{"formula": "Ga dangling-bond site backed by three N and substituted with Ge, near the interface of SiO₂ on the polar orientations of Al₀.₂₅Ga₀.₇₅N", "case": "0.5 Å into the Al0.25Ga0.75N from interface 1, the metal face, (0001), of Al0.25Ga0.75N against SiO2", "xc": "DFT-r2SCAN", "remark": "one site in one model; includes a wider rearrangement of the stack; not checked against measurements", "passivation reaction energy (negative if exothermic) exchanging atoms with Ge and α-Ga (Fermi level at mid-gap of Al0.25Ga0.75N) [eV]": 0.93}